Computed values

With r2SCAN meta-GGA, we obtain for Ca3Ce2HfP6 [C2/m] a mean Bader basin volume (Ca) of 13.8 Å³, a mean Bader basin volume (Ce) of 19.3 Å³, a mean Bader basin volume (Hf) of 14.0 Å³ and a mean Bader basin volume (P) of 31.2 Å³. Calculations on C7H4ONBr [P2_1] with r²SCAN+rVV10 yield a field gradient Vzz (O) of 16.0 ×10²¹ V/m², a field gradient's asymmetry (O) of 0.03, a quadrupole coupling size (O) of 9.91 MHz, a highest NQR line (O) of 2.97 MHz, a field gradient Vzz (N) of 12.4 ×10²¹ V/m² and a field gradient's asymmetry (N) of 0.48. With r2SCAN meta-GGA, we obtain for Sc6Ge2Te3Se [C2/m] a states at the Fermi level per eV per atom of its element (Sc 3d) of 0.69, a states at the Fermi level per eV per atom of its element (Ge 4s) of 0.003, a states at the Fermi level per eV per atom of its element (Ge 4p) of 0.070, a states at the Fermi level per eV per atom of its element (Te 5s) of 0.002, a states at the Fermi level per eV per atom of its element (Te 5p) of 0.066 and a states at the Fermi level per eV per atom of its element (Se 4p) of 0.041. Calculations on Sc2I3 [C2/m] with r²SCAN+rVV10 yield an energy above hull of 1 meV/atom, a cohesive energy of 3.73 eV/atom, a density of 4.56 g/cm³ and a formation energy with spin-orbit coupling of -1.161 eV/atom. Calculations on Sr3LaBi4Cu2O12 [P1] with r²SCAN+rVV10 yield a sizes of spin moments (with spin-orbit coupling, Cu) of 0.48 μB. With r2SCAN meta-GGA, we obtain for Cu4SiP10 [R3m] a volume of 16.6 Å³/atom. With r²SCAN+U, we obtain for YbMnF5 [C2/c] an effective density of valence states at 300 K of 2.3e+20 per cm³, a distance to the next valence band of its spin of 0.30 eV and a distance to the valence top of the other spin of 1.56 eV. Calculations on Ba2PmInS5 [Cmc2_1] with r²SCAN+rVV10 yield an electron density of states mass of 0.36 m_e, an effective density of conduction states at 300 K of 5.4e+18 per cm³, a distance to the next conduction band of 0.31 eV, a hole mass of 1.2 m_e, a hole density of states mass of 1.5 m_e and an effective density of valence states at 300 K of 4.7e+19 per cm³. Calculations on Cu3CrTe2S2 [Cmm2] with r2SCAN meta-GGA yield an electrons per atom (filled shells, Cu 3d) of 9.7, a band centre from the Fermi level (filled shells, Cu 3d) of -2.70 eV, an electrons per atom (filled shells, Cr 3d) of 5.1, a band centre from the Fermi level (filled shells, Cr 3d) of -2.53 eV, an electrons per atom (filled shells, Te 5s) of 1.8 and a band centre from the Fermi level (filled shells, Te 5s) of -11.52 eV. With HSE06 hybrid DFT, we obtain for C4H4FN3O [P2_1/c] a calculated band gap of 4.01 eV. Calculations on Ag2Zr(PO4)2 [P-3] with r2SCAN meta-GGA yield a hole mass (in the ab plane) of 8.5 m_e and a hole mass (along c) of 2.7 m_e. With r2SCAN meta-GGA, we obtain for Y3Pt8In [R3m] an interband ε2 (3 eV) of 15 and an interband ε2 (5 eV) of 6.7.